Calculated properties

Calculations on an O atom (bonded to C and Nb; one of 5 alike) of intact adsorbed Nb(OEt)5 on α-cristobalite SiO2(101) with 4.9 single silanols per nm² (coverage 0.61 per nm²) with HSE06 ΔSCF on r²SCAN+rVV10 geometries (remark: its lab check passed, but had no case like this) yield an O 1s core ionization energy (relative to the vacuum level of the surface with no adsorbate, calibrated using one experimental peak) of 536.27 eV and a binding energy offset of the oxygen 1s photoemission peak from the substrate's own peak of -1.69 eV.

With r²SCAN ΔSCF on r²SCAN+rVV10 geometries, we obtain for a surface O atom (bonded to 3 Hf, and to Si of the adsorbate; 0.2 Å below the adsorbate-free surface's top heavy atom) beside reacted Si2Cl6 (split into Cl4Si2 (on Hf and O) and 2 × Cl (on Hf)) on bare monoclinic HfO2(-111) (coverage 0.76 per nm²) (remark: its lab check passed, but had no case like this; other products may be lower) an O 1s core ionization energy (relative to the vacuum level of the surface with no adsorbate, calibrated using one experimental peak) of 537.36 eV, a binding energy offset of the oxygen 1s photoemission peak from the substrate's own peak of 1.88 eV, an initial-state O 1s chemical shift referenced to the substrate signal of 1.41 eV and an O 1s core-level shift from the substrate line (final-state part only) of 0.47 eV.

Calculations on an O atom (bonded to 3 Ru of the surface) of reacted O3 (split into O (on Ru) and O2 (on Ru)) on (0001) face of ruthenium with 25% of its hcp hollows filled by oxygen in a 2×2 superstructure (adsorbed at a surface density of 0.99 × 10¹⁴ per cm²) with r²SCAN ΔSCF on r²SCAN+rVV10 geometries (remark: other products may be lower) yield an O 1s core-level binding energy relative to EF (calibrated against one experimental peak) of 530.00 eV.

Calculations on a surface O atom (bonded to H and 2 Al, and to Hf of the adsorbate; donating 2 H bonds to O; 0.1 Å above the adsorbate-free surface's top heavy atom) beside the adsorbed product of the step O-H* + HfBr4 → O-HfBr3* + HBr on hydroxylated α-Al2O3(0001) surface with 15.3 bridging OH groups per nm² (adsorbed at a surface density of 0.73 × 10¹⁴ per cm²) with PBEsol ΔSCF on r²SCAN+rVV10 geometries (remark: its lab check passed, but had no case like this; the product may have lower forms) yield an O 1s core ionization energy (relative to the vacuum level of the surface with no adsorbate, calibrated using one experimental peak) of 535.96 eV and a binding energy offset of the oxygen 1s photoemission peak from the substrate's own peak of 1.62 eV.

With HSE06 ΔSCF on r²SCAN+rVV10 geometries, we obtain for a surface O atom (bonded to H and Si, and to Al of the adsorbate; donating an H bond to O; level with the adsorbate-free surface's top heavy atom) beside intact adsorbed AlMe2Cl on Si(100)-(2×1) with every dimer capped by one OH and one H, the OH groups aligned on one side of the row (adsorbed at a surface density of 0.85 × 10¹⁴ per cm²) (remark: its lab check passed, but had no case like this) an O 1s core ionization energy (relative to the vacuum level of the surface with no adsorbate, calibrated using one experimental peak) of 537.52 eV.

Calculations on a surface O atom (bonded to Ga, and to Si of the adsorbate; 0.2 Å below the adsorbate-free surface's top heavy atom) beside reacted SiCl4 (split into Cl3Si (on O and Zn) and Cl (on Ga)) on bare amorphous InGaZnO4 (coverage 0.86 per nm²) with r²SCAN ΔSCF on r²SCAN+rVV10 geometries (remark: its lab check passed, but had no case like this; one small patch, and a learned potential made the glass; other products may be lower) yield an O 1s core ionization energy (relative to the vacuum level of the surface with no adsorbate, calibrated using one experimental peak) of 537.37 eV, a binding energy offset of the oxygen 1s photoemission peak from the substrate's own peak of 1.33 eV, an initial-state O 1s chemical shift referenced to the substrate signal of 0.37 eV and an O 1s core-level shift from the substrate line (final-state part only) of 0.96 eV.